DFT results

Q: What does DFT (LDA) give for a free-standing 2D crystal of LuTlAsCl [No. 160] (1 ML) (remark: doubtful)?
A: The valence band maximum below the vacuum level is 5.24 eV.

Q: What does DFT-PBE give for the (112̄0) face of Ag₂BrI [No. 160] (film thickness 8.9 Å)?
A: The valence band maximum below the vacuum level is 5.86 eV.

Task: estimate the DFT (LDA) result for Pd6InPb [P4/mmm] (remark: doubtful).
Answer: N(E) within ~0.4 eV of EF 0.524 states/eV per atom

Task: estimate the DFT-PBEsol result for InSc₃O₆ [No. 146].
Answer: conduction-band effective mass 0.57 m_0